{"compound": "GeSc2S4", "space_group": "I-4m2", "system": "(100) surface, 7.8 Å film", "method": "SevenNet-l3i5 (machine-learned potential)", "γ_surf [J m-2]": 0.29}
{"compound": "Ta2GaC", "system": "(10-10) thin film, about 8 Å thick (on the ordered crystal's own axes), with Mg for the outermost Ga", "method": "PBE", "electronic density of states near the Fermi level (within about 0.2 eV) [states/eV per atom]": 0.565}
{"compound": "monoclinic ScGeSbSe4", "space_group": "Cm, no. 8", "method": "r2SCAN", "calculated electronic band gap [eV]": 0.16}
{"compound": "hexagonal Mg3Au", "space_group": "P6_3/mmc, no. 194", "system": "(0001) slab, 8.5 Å film", "method": "AM05", "remark": "doubtful: it includes the strain energy of another functional's geometry", "γ_surf [J m-2]": 0.90}
{"compound": "AgCuZn3", "space_group": "P3m1", "system": "(11-20) surface, 8.5 Å film", "method": "PBE", "remark": "doubtful", "electronic density of states near the Fermi level (within about 0.2 eV) [states/eV per atom]": 0.359}
{"compound": "hexagonal HfMoN2", "space_group": "P-6m2, no. 187", "system": "(11-20) slab, 5.9 Å film", "method": "PBEsol", "average nearest-neighbor distance ⟨dNN⟩ [Å]": 2.075, "film thickness (nucleus to nucleus) [Å]": 4.521, "separation of the closest pair of atoms [Å]": 1.999}
{"compound": "B2 AuMg", "space_group": "Pm-3m, no. 221", "system": "neutral Mg antisite on the Au site (Mg_Au), 32-atom cell", "method": "PBE", "electronic density of states near the Fermi level (within about 0.4 eV) [states/eV per atom]": 0.295}
{"compound": "hexagonal MoRuN2", "space_group": "P6_3/mmc, no. 194", "system": "Sn substitutional on Mo (Sn_Mo), 25% Sn", "method": "AM05", "electronic density of states near the Fermi level (within about 0.4 eV) [states/eV per atom]": 0.688}
{"compound": "trigonal TiSiC2", "space_group": "P3m1, no. 156", "method": "PET-OMAD-S+D3(BJ) (machine-learned potential)", "elastic stiffness coefficient c44 [GPa]": 46.97, "isotropic Poisson ratio (VRH)": 0.314, "longitudinal wave speed cL in a polycrystal [km s⁻¹]": 9.004, "isotropic aggregate VS [km s⁻¹]": 4.694, "θD from the mean sound velocity [K]": 695.4}
{"compound": "monoclinic ordered PdTe0.5S1.5", "space_group": "P2_1, no. 4", "method": "PBE", "crystal density [g/cm3]": 6.351, "average nearest-neighbor distance ⟨dNN⟩ [Å]": 2.447, "a [Å]": 6.117, "lattice parameter b [Å]": 6.036, "lattice parameter c [Å]": 6.225, "lattice angle β of the conventional cell [°]": 96.56}
{"compound": "simple cubic Ge", "system": "neutral B in an interstitial position (B_i), 32-atom cell, from the pure elements", "method": "PBE", "defect formation energy [eV]": 1.87}
{"compound": "cubic Li6CdCl8", "space_group": "Fm-3m, no. 225", "method": "PBEsol+D3(BJ)", "isotropic shear modulus μ (Hill approximation) [GPa]": 24.70, "Hill-averaged Young's modulus [GPa]": 60.26, "elastic stiffness coefficient c11 [GPa]": 71.90, "elastic stiffness coefficient c12 [GPa]": 17.84, "elastic stiffness coefficient c44 [GPa]": 23.25, "ω_max(Γ) of the simulation cell [1/cm]": 435.3}